{"compound": "ScNb₂O₆", "space_group": "P2₁/c", "method": "optB88-vdW", "calculated band gap [eV]": 0.00}
{"compound": "C₂N₂S", "space_group": "Pbca", "system": "+1% isotropic strain within the (100) plane", "method": "RS-DDH", "calculated smallest direct gap [eV]": 6.607}
{"compound": "SeOCl2", "space_group": "P21/m", "method": "HSE06+BSE", "median energy of the optical transitions [eV]": 8.230}
{"compound": "Y₄SiO₈", "space_group": "C2/m", "system": "external pressure of 6 GPa", "method": "r2SCAN meta-GGA", "longest distance from Y to its first shell of neighbours [Å]": 2.482, "change in volume [%]": -3.757}
{"compound": "TaTi₃C₂Ge₂", "space_group": "Pmm2", "system": "ε_[001] = +0.8%, uniaxial", "method": "DFT (PBEsol)", "remark": "doubtful: the average over energy may be far from the value at the Fermi level itself, and can even change the other way", "density of states within about 0.2 eV of the Fermi level [states/eV per atom]": 0.571}
{"compound": "Au₂Sn₃", "space_group": "P6₃/mmc", "method": "PET-OMat-S (machine-learned potential)", "shear modulus (Hill average) [GPa]": 8.79, "Young's modulus (Hill average) [GPa]": 25.23, "elastic constant C11 [GPa]": 75.61, "elastic constant C12 [GPa]": 60.63, "elastic constant C13 [GPa]": 57.10, "elastic constant C33 [GPa]": 75.21}
{"compound": "Cu₂ZnGaTe₄", "space_group": "I-4", "method": "HSEsol", "density of states within about 0.2 eV of the Fermi level [states/eV per atom]": 0.381}
{"compound": "NiZn₇", "space_group": "Fm-3m", "system": "-3.6% isotropic strain within the (111) plane", "method": "DFT-LDA", "density of states within about 0.2 eV of the Fermi level [states/eV per atom]": 0.294}